NaLu₆Pt₇ [R3̄], (145̄0) slab
functional: r²SCAN
surface energy γ: 1.21 J m⁻²

Nb₈Co₇Ge₈ [F4̄3m]
functional: r²SCAN
ρ: 8.09 g/cm³
energy above the lowest-energy combination of other phases: 77 meV atom⁻¹
cohesive energy Ec: 5.45 eV atom⁻¹
D(EF): 0.45 per eV per atom

Ir₅Pt₂ [R3̄m]
functional: r²SCAN
formation energy: 0.02 eV atom⁻¹

La₃PdGa [Cmmm]
functional: r²SCAN
computed electronic band gap: 0.00 eV